According to r²SCAN, AlAuO2 [Pna21] has a hole effective mass mh* harmonically averaged over directions of 1.890 m₀. At the PBEsol level, ordered In0.2Ga0.8N [Imm2] (remark: doubtful) shows a hole effective mass mh* harmonically averaged over directions of 0.328 m₀. At the r²SCAN level, F4GaRb [P4/mmm] (remark: doubtful) shows a hole effective mass mh* harmonically averaged over directions of 1.504 m₀. At the r2SCAN+D3(BJ) level, AgNaO2 [C2/c] shows a hole effective mass mh* harmonically averaged over directions of 2.533 m₀. At the PBEsol+D3(BJ) level, CdHg2Mg3S6 [C2/m] shows a hole effective mass mh* harmonically averaged over directions of 0.991 m₀. At the HSE06 level, ordered Rb3AuI0.5Br1.5 [C2] (remark: doubtful) shows a hole effective mass mh* harmonically averaged over directions of 2.046 m₀. According to TASK, Li2Rb2Te4Zr [C222] has a hole effective mass mh* harmonically averaged over directions of 0.781 m₀. At the PBEsol level, Mg2FeH6 (magnesium iron hydride) [Fm-3m] (pressure: 10 GPa) (remark: doubtful) shows a hole effective mass mh* harmonically averaged over directions of 7.118 m₀.